{"compound": "Au3Sb2", "space_group": "Pbam", "system": "(010) surface, 4.2 Å film", "method": "HISS+SOC", "remark": "doubtful", "near-Fermi-level density of states (DOS, window half-width ≈ 0.2 eV) [states/eV per atom]": 0.274}
{"compound": "Co8 N1", "space_group": "Fm3̄m", "system": "C replacing N (C_N), site fraction 1/4", "method": "DFT-HSE06", "total spin moment per cell [Bohr magnetons]": 56.63, "largest local magnetic moment (spin contribution) [Bohr magnetons]": 2.076}
{"compound": "Fe3 Ga2", "system": "film, in (101̄1) orientation,, t ≈ 8 Å, outermost Fe atoms replaced with Ru", "method": "DFT-PBEsol", "near-Fermi-level density of states (DOS, window half-width ≈ 0.2 eV) [states/eV per atom]": 0.915, "degree of spin polarisation around EF [%]": -26.33, "largest local magnetic moment (spin contribution) [Bohr magnetons]": 1.966}
{"compound": "Bi1 I1 O3 Te1", "space_group": "P2₁/c", "method": "DFT (LDA)", "remark": "doubtful: it includes the strain energy of another functional's geometry", "ΔHf [eV per atom]": -1.33}
{"compound": "Ba3LaAu4", "space_group": "P4/mmm", "system": "neutral La-on-Ba antisite (8-fold site), 32-atom cell, from the pure elements", "method": "MS1", "remark": "doubtful: it includes the strain energy of another functional's geometry", "formation energy [eV]": -0.21}
{"compound": "Au2 In2 Sb1 Sn1", "space_group": "P4̄m2", "system": "Pb replacing Sb (Pb_Sb), site fraction 1/4", "method": "PET-OMAD-S (machine-learned potential)", "substitution energy E_sub [eV]": -0.05}
{"compound": "Mg1 Mn1 O2", "space_group": "C2/m", "system": "neutral vacant Mg site (Va_Mg), 32-atom cell, μi = μi(pure element)", "method": "DFT-PBEsol", "formation energy [eV]": 2.42}
{"compound": "Al1 Ga1 Pd1 Ru1", "space_group": "Pmmm", "system": "Hg replacing Ga (Hg_Ga), site fraction 1/8", "method": "DFT-r2SCAN", "near-Fermi-level density of states (DOS, window half-width ≈ 0.4 eV) [states/eV per atom]": 0.266}